1. ordered Hf$_{0.5}$Zr$_{0.5}$O$_2$ [Pc, no. 7], hydrogen hopping between interstitial positions, an ordered alloy, path: the lowest for long-range travel within one plane, charge +1: HSE06 (remark: not checked against measurements) barrier height for migration 0.86 eV
2. gaseous OsS3, name: osmium trisulfide: ωB97M-V//ωB97X-D3(BJ) multiplicity of the electronic ground state 1
3. Nb(CH$_3$)$_2$Cl$_2$_ads → Nb(CH$_3$)$_2$Cl_ads + Cl_ads on silicon-terminated NbSi$_2$(10-12): harmonic transition-state theory on optB88-vdW//rev-vdW-DF2 (remark: the same calculation in rev-vdW-DF2 missed its lab check on barriers; the surface itself rearranges; the barrier may be far too high, as the path may not begin at the reactant's lowest pose) log10 of the rate constant of the forward reaction in s⁻¹ at 200 °C 4.9, log10 of the rate constant of the forward reaction in s⁻¹ at 300 °C 6.3, log10 of the rate constant of the forward reaction in s⁻¹ at 400 °C 7.3, log10(k$_{rev}$/s⁻¹) at 300 °C, per site at unit coverages 2.5
4. the third intermediate in the aqueous cleavage of the Si-N bond of Si(NH2)3-NHSiH3 (a cluster model of silicon nitride) by HF2⁻, 3 further explicit waters, etchant at 1 mol/L, associative path; at this point: adduct: ωB97M-V/SMD//B3LYP-D4 Wiberg bond order (WBO) of the silicon–nitrogen bond to the leaving group 0.36, partial charge on the central Si from IAO population analysis 1.76 e, net atomic charge of the leaving N from IAO population analysis -0.96 e, Si-F WBO (newly formed bond) 0.49
5. gas-phase dissociative electron attachment e⁻ + ZrCl2(OEt) → ZrCl2 + OEt⁻: r²SCAN-D4//ωB97X-D3(BJ) (remark: not checked against measurements) thermochemical threshold at 0 K 3.59 eV
6. N(Si)2 dangling-bond defect near the interfaces of Si$_3$N$_4$ with the polar faces of Al$_{0.25}$Ga$_{0.75}$N, 1.8 Å into the amorphous Si3N4 from interface 2, the N face, (000-1), of Al0.25Ga0.75N against Si3N4, total charge 0, reaction: among the atoms of N• + H2, a step that breaks N-H and N-H and forms N-Si, N-H and Si-H: HISS + transition-state theory with a kT/h prefactor (remark: one path at one site in one model; a more direct path may be much lower; the dangling bond's spin starts on another atom; more than one step, with one saddle converged; not checked against measurements) log10(k$_{forward}$ [s⁻¹]), ZPE included, at 125 °C -16.0, log10(k$_{forward}$ [s⁻¹]), ZPE included, at 400 °C -4.0
7. WN [Pm-3m, no. 221], fluorine in an interstitial position, F on the N site with the host atom pushed off it, p(HF) = p(H$_2$) = 1 bar, assuming no compound formation: RPBE on rescaled r²SCAN geometries (remark: not checked against measurements; the lowest interstitial has a host atom off its site, which may take a high barrier to reach; in the undisturbed crystal it would dissolve less, bind to vacancies much more strongly and perhaps move faster) log10 of the fluorine solubility (atoms per host atom) at 100 °C -35.6, log10 of the fluorine solubility (atoms per host atom) at 400 °C -21.6, log10 of the fluorine solubility (atoms per host atom) at 800 °C -15.1
8. pristine TiN(100), reaction Ru(EtCp)(dmpd) → Ru(EtCp)* + dmpd* (Ru(EtCp)(dmpd) = (2,4-dimethylpentadienyl)(ethylcyclopentadienyl)ruthenium) at a full inhibitor layer of butanal (bound by butanal → C4H7O* + ½ H2; 5.6 per nm²), less one molecule per cell,, at a gas pressure of 10 Pa, in a 1.78 nm² simulation cell: transition-state theory on r²SCAN+rVV10 (remark: not checked against measurements; from a constrained structure, not a true saddle; with estimated vibrations) log10(A / s⁻¹) for the reaction from the adsorbed state at 250 °C 13.6, log10 of the surface reaction rate constant relative to the adsorbed state, k in s⁻¹, T = 250 °C -40.8
9. wurtzite GaN [P6$_3$mc, no. 186], aluminum-nitrogen pair ($\mathrm{Al_{Ga}}$–$\mathrm{N_{i}}$), charge +2, spin 1/2, about C1 symmetry, nucleus: N with 1 N at 1.18 Å and 2 Ga at 2.06 to 2.12 Å, 1.18 Å from the atom with the most spin: DD-PBE0 on HSE06 geometries ¹⁴N Fermi contact hyperfine constant 1.88 MHz, axial part b of the ¹⁴N hyperfine interaction (A∥ = a$_{iso}$ + 2b) 16.6 MHz, ¹⁴N nuclear quadrupole coupling constant 4.30 MHz, Voronoi spin population of the atom 0.270 electrons
10. monoclinic HfO$_2$ [P2$_1$/c, no. 14], nitrogen-hydrogen pair ($\mathrm{N_{O}}$–$\mathrm{H_{i}}$), charge +2, at a 3-fold site of O, C1 symmetry, local vibrational mode: the 2nd highest of 3, a bend or wag of H across its bond to N: r2SCAN harmonic frequency 1459 1/cm, wavenumber ν̃ in the harmonic approximation for ²H on the defect's H site 1075 1/cm, harmonic LVM frequency (defect nitrogen as ¹⁵N instead of ¹⁴N) 1457 1/cm, ω$_{harm}$ (¹⁶O→¹⁸O, one O at 1.49 Å from defect N) 1457 1/cm
11. HF-mediated Ge–O bond scission in the GeO$_2$ model cluster GeF$_3$-OGe(OH)$_3$ in water, 3 additional explicit water molecules, 1 M etchant, associative mechanism: LC-ωPBE-D3(BJ)/SMD//B3LYP-D4 (remark: this method missed its lab check) ΔG‡ at 25 °C (maximum rise in G from the reactants or any prior minimum) 31.2 kJ mol⁻¹, log10 of the reaction rate per bond in 1/s from the Eyring equation at 25 °C with 1 M etchant 7.3
12. InGaZnO$_4$ (amorphous), Zn atom (neighbours O at 1.89 and 1.99 Å; H at 1.57 Å; nearest metal Zn at 2.94 Å; 1.57 Å from the defect) at an O vacancy holding one H (charge +1; as H on metal; the missing O was bonded to 1 Ga and 2 Zn; nearest metals Zn at 1.8 Å, Zn at 2.6 Å, Ga at 3.5 Å, Zn at 3.6 Å and Zn at 3.6 Å): r2SCAN (remark: such values missed their lab check; a learned potential made the glass; includes a lasting rearrangement of the glass) ⁶⁷Zn quadrupolar coupling constant C_Q 53.9 MHz, EFG tensor asymmetry 0.52